Crystal	Case	Method	Remark	Result
free-standing (001) slab of polar orthorhombic (Pca21) HfO2 with 6 cation layers	polarization along c, 1 Cl⁻ adsorbed on the positive surface and 1 H⁺ on the negative surface per 26 Å² cell	r²SCAN+rVV10	not checked against measurements	ratio of mid-film to bulk polar displacement along the bulk polar direction 110 %; in-plane polar displacement of cations relative to anions at the film centre (magnitude) 0.016 Å; cation off-centring towards the positive face, measured relative to the anions at the film centre 0.317 Å
non-crystalline InGaZnO4	O atom (bonded to 2 In, 1 Ga and 1 Zn; 3.93 Å from the defect) at an O vacancy (charge 0; the missing O was bonded to 1 In and 2 Ga; nearest metals Ga at 1.6 Å, Ga at 1.8 Å, In at 2.3 Å, Zn at 2.9 Å and Zn at 3.0 Å)	DFT-r2SCAN	not checked against measurements; a learned potential made the glass; with the core hole its sign may differ	initial-state contribution to the O 1s binding energy shift from the average over O atoms in the defect-free film 0.05 eV; initial-state chemical shift of the O 1s XPS binding energy from the same atom's defect-free value 0.04 eV